Computed values

- amorphous InGaZnO$_4$ quenched at 270 K/ps, O vacancy holding one H (charge 0; as H on metal; the missing O was bonded to 1 In, 1 Ga and 2 Zn; nearest metals Zn at 1.7 Å, In at 2.1 Å, Ga at 2.3 Å, Zn at 2.4 Å and In at 3.4 Å): HSE06 (remark: not checked against measurements; a learned potential made the glass; it may ionize in a larger cell) relative energy referenced to the average of the two adjacent charge states (if positive, not stable at any Fermi level) 0.76 eV